r²SCAN run on GaIn4PAs4 (R3m), +3% (0001) biaxial strain (remark: without LO-TO splitting) finished: highest-frequency Γ mode without LO–TO splitting = 340 cm-1
GGA-PBEsol run on GeHfO4 (C2221) finished: CBM effective mass = 0.73 mₑ
HISS+SOC run on ZnHg2MgTe4 (P-4m2) finished: calculated band-gap energy = 1.21 eV
GGA-PBEsol run on CdTlNaSe2 (C2/m) finished: theoretical density = 5.994 g/cm^3, mean nearest-neighbor separation = 2.801 Å, a = 16.99 Å, lattice parameter b = 4.470 Å, unit-cell parameter c = 8.287 Å, angle between the a and c axes of the conventional cell = 118.8 deg